Calculated properties

Task: estimate the PBE0-D3(BJ)//ωB97X-D3(BJ) result for the gas-phase ion-pair formation e⁻ + SbCl2(OEt) → SbCl(OEt)⁺ + Cl⁻ + e⁻ (remark: not checked against measurements).
Answer: thermochemical threshold energy at 0 K 7.55 eV

Task: estimate the optB88-vdW//r²SCAN+rVV10 result for the reaction EtSH → SEt* + H* (by S-H scission; EtSH = ethanethiol) on bare Mo(110) (1.12 nm² cell) (remark: not checked against measurements).
Answer: reaction energy (from the separated reactants to the adsorbed products) -3.23 eV

Task: estimate the r²SCAN-D4//ωB97X-D3(BJ) result for gaseous Pt(CO)2(PF3) (name: dicarbonyl(trifluorophosphine)platinum) (remark: not checked against measurements).
Answer: vertical ionization energy 9.28 eV, adiabatic ionization energy 8.41 eV, vertical electron affinity 1.37 eV, adiabatic electron affinity 1.73 eV and anion vertical detachment energy 1.82 eV

Q: What does rev-vdW-DF2 give for the elementary step Ta(NH3)I2* → Ta(NH2)(HI)I* on the N termination of ε-TaN(10-11) (remark: this method puts whole depositions too far uphill)?
A: The reaction energy (each species adsorbed separately) is 1.35 eV.

Task: estimate the optB88-vdW//rev-vdW-DF2 result for COOH(ads) → CO2(ads) + H(ads) on Al3Sc(111) with mixed Al/Sc termination (remark: not checked against measurements).
Answer: reaction energy (each species adsorbed separately) -0.96 eV

Task: estimate the LDA on r²SCAN+rVV10 geometries result for the (100) 180° domain wall in tetragonal PbTi0.917Zr0.083O3 (one random 180-site configuration) (remark: not checked against measurements; the walls aren't all flat; may not be converged with the cell's length).
Answer: mean barrier for the wall to move one step, held flat 110 mJ/m²

Task: estimate the PBEsol on HSE06 geometries result for a Ta-on-Hf substitution (Ta_Hf) in monoclinic HfO2 [P2_1/c, No. 14] (charge 0, spin 1/2, about C1 symmetry, nucleus: Ta with 7 O at 2.01 to 2.22 Å, part of the defect and with the most spin) (remark: transition-metal guests' couplings missed their lab check; the orbital term is left out, and may be large; the isotropic part lacks core polarization).
Answer: axial ¹⁸¹Ta hyperfine coupling b (A∥ = a + 2b) 62.6 MHz

Task: estimate the r²SCAN+rVV10 result for the reaction La-O-H* + Hf(NMe2)4 → La-O-Hf(NMe2)3* + HNMe2 (next cycle's ligand exchange; following O-H* + LaCp3 → O-La(C5H5)2* + CpH and then O-La(C5H5)2* + H2O → O-La(C5H5)(OH)* + CpH and then O-La(C5H5)(OH)* + H2O → O-La(OH)2* + CpH; the grafted La is bonded to two O and two OH of the surface) on α-cristobalite SiO2(101) with 4.9 single silanols per nm² (1.63 nm² cell) (remark: this method missed its lab check on barriers; a barrierless path may exist; a lower path may exist).
Answer: transition-state energy (relative to the separated reactants) -1.86 eV, reverse barrier (from the adsorbed products) 1.15 eV and overall barrier (largest rise from any state to a later one, desorption included) 1.22 eV